Simulation summary

crystal & system & theory & remark & lower bound on log10 of the TiN(100):SiO$_{2}$ uptake-rate ratio at 250 °C & lower bound on log10 of the TiN(100):SiO$_{2}$ uptake-rate ratio at 350 °C & log10(r_TiN(100)/r_SiO$_{2}$) upper bound (250 °C) & log10(r_TiN(100)/r_SiO$_{2}$) upper bound (350 °C) \\
\hline
bare TiN(100) vs. amorphous SiO$_{2}$ (4.1 OH nm⁻²) & initial uptake of tricarbonyl(trimethylenemethane)ruthenium after the inhibitor pyridine (100 Pa; a layer with a one-molecule gap in each cell wherever it stays), precursor at 10 Pa & transition-state theory on rev-vdW-DF2//r2SCAN+rVV10 (no better than guessing on published processes) & this method missed its lab check on sticking probabilities; first steps on ideal surfaces, not a film's selectivity; one patch of a glass that a learned potential made; the limits are for a further step that takes 1 s or no time; the reference surface relaxed to a lower form; the slab has a lower form; this approach missed its lab check on selectivity; uptake on TiN(100) may be too low & -14.4 & -13.9 & -12.0 & -7.5 \\